Formula & Symmetry & Case & Method & Result \\
\hline
Sn₂SiGe₃ & Imm2, orthorhombic & (001) in-plane biaxial strain of -1% & PBEsol & lattice constant a 4.130 Å; lattice constant b 4.149 Å; lattice constant c 18.02 Å; density 5.201 g/cm³; mean distance to the nearest neighbour 2.509 Å; shortest distance from Ge to its first shell of neighbours 2.449 Å \\
SnMg₃S₂Te₂ & P4/mmm, tetragonal & - & r2SCAN & density 4.371 g/cm³; mean distance to the nearest neighbour 2.753 Å; lattice constant a 4.057 Å; lattice constant c 11.80 Å; mean distance from the Mg site to its 6 nearest neighbours 2.882 Å \\